Simulation summary

DFT (r2SCAN) gives Au2Th (P6/mmm, hexagonal) a color coordinate L* of 81, an a* of -2, a CIELAB b* of 17 and a C* (CIELAB color) of 18.
DFT (r2SCAN) predicts that Sn2Au2Ca3 (C2/m, monoclinic) has a color coordinate L* of 77, an a* of -6, a CIELAB b* of -1 and a C* (CIELAB color) of 6.